Computed values

Crystal	Case	Functional	Remark	Energetically favored charge state with the Fermi level at the top of the valence band of amorphous InGaZnO4 [e]	Charge state of lowest formation energy at the conduction band minimum of amorphous InGaZnO4 [e]
an O vacancy with added 2 F near the interface of amorphous Al2O3 on amorphous InGaZnO4	0.2 Å into the amorphous InGaZnO4 from interface 1	r2SCAN	one site in one model; shallow levels aren't counted	1	0.00